{"compound": "rupture of the Si–O linkage of Si(OSiH3)(OH)2-OH (a molecular model of SiO2) in water on attack by HO2⁻ (whose O–O linkage stays intact)", "system": "3 added explicit waters, c(etchant) = 1 mol/L, along the associative path", "method": "r²SCAN-D4/SMD//B3LYP-D4", "remark": "this method missed its lab check; the change with temperature is unreliable", "log10 k (Eyring, per bond, k in s⁻¹, 80 °C, 1 M etchant)": 2.7}